Simulation summary

When the gas-phase dissociative ionization e⁻ + SiH3(NEt2) → SiH3⁺ + NEt2 + 2 e⁻ is calculated with ωB97M-V//ωB97X-D3(BJ) (remark: not checked against measurements), the thermodynamic threshold (T = 0 K) is 11.75 eV.